Simulation summary

GGA-PBEsol gives Ru2Y2Tb3O12 (C2/m) a net magnetic moment μ of 1.03 Bohr magnetons per atom.
HSE predicts that a (100) film of Hf2TaSi2 (about 14 Å thick (on the ordered crystal's own axes), with Nb for the outermost Hf) has an average DOS within approximately ±0.2 eV of the Fermi level of 0.557 states/eV per atom.
OFR2 gives Pb at the In position (PbIn) in InLaPo2 (Amm2) (1-in-6 replacement) (remark: doubtful: it includes the strain energy of another functional's geometry) a substitution energy E_sub of 0.61 eV.
PET-OMat-S (machine-learned potential) gives Ir2CaSiGe (I4mm) a c44 of 65.36 GPa, a Voigt-Reuss-Hill Poisson ratio ν_VRH of 0.252, a longitudinal wave velocity of the polycrystalline aggregate of 4.795 km s⁻¹, a vt (polycrystal) of 2.763 km s⁻¹ and a θD^el of 351.0 K.
HISS gives the Zn4Ni2Y(101) surface (I4/mmm) (11.7 Å thick film) a computed VBM–CBM gap of 0.00 eV.
OFR2 predicts that Au3CuAg2I8 (C2) (remark: doubtful: it includes the strain energy of another functional's geometry) has a mixing energy relative to AgCu2I4 and AgAu2I4 in the I-4 structure of -0.876 meV per atom.
HSE predicts that the (10-10) surface of Ba2PtCuZn6 (R-3m) (7.6 Å film) has a computed VBM–CBM gap of 0.00 eV.
r2SCAN+D3(BJ) gives the (11-20) surface of BaSnO3 (R-3) (8.5 Å film) an electron affinity (EA) of 2.74 eV. As measured, BaSnO3 (Pm-3m) has an electron affinity of 3.91 eV.
optB88-vdW gives a neutral vacancy on the La sublattice (VLa) in lanthanum yttriate (P-6m2) (30 atoms per supercell, pure elements as reference) (remark: doubtful: it includes the strain energy of another functional's geometry) a formation enthalpy of 10.49 eV.
HSE12s gives a neutral vacancy on the Au sublattice (VAu) (site 1 of 3) in Au4Sr2Ge3As (P-4m2) (30 atoms/cell) an average DOS within approximately ±0.4 eV of the Fermi level of 0.346 states/eV per atom.
GGA-PBEsol gives a neutral vacancy on the Ba sublattice (VBa) in Al3AgBa (I4mm) (25 atoms/cell) an average DOS within approximately ±0.4 eV of the Fermi level of 0.470 states/eV per atom.
r2SCAN+SOC predicts that the CuPdV3(110) surface (I4mm) (6.4 Å thick film) has an E_vac − EF of 4.67 eV.